Computed values

one-shot HSE06 on r2SCAN+rVV10 orbitals and geometries predicts that a slab model of the tetragonal Hf0.5Zr0.5O2 (101) surface (P42/nmc, free-standing, 5 cation layers) (indexed using lattice parameters 3.6, 3.6 and 5.2 Å, alternating planes of hafnium and zirconium, uptake of 1 NH3 per 45 Å² cell on each face) (remark: not checked against measurements; the bare film is only metastable; it may have no barrier to the lower form; only metastable) has an adsorption energy per NH3 relative to the bare film (negative if favorable) of -1.175 eV.
LDA on r2SCAN+rVV10 geometries gives a free-standing (010) slab of antipolar orthorhombic (Pbca) HfO2 with 6 cation layers (2 O removed from each face of the 50 Å² slab cell with 2 F added for each one, indexed using cell edges of 10.0, 5.2 and 5.0 Å) (remark: not checked against measurements; the bare film is only metastable) a formation energy of the F-substituted slab from the clean slab and HF with loss of H2O, per O replaced by 2 F (negative if favourable) of -3.082 eV.